{"compound": "cubic ScAs", "space_group": "F-43m, no. 216", "method": "DFT-PBE", "mass per unit volume [g/cc]": 3.481, "average nearest-neighbor distance [Å]": 2.648, "lattice parameter a [Å]": 6.116, "mean bond length between the As site and its 4 nearest neighbours [Å]": 2.648}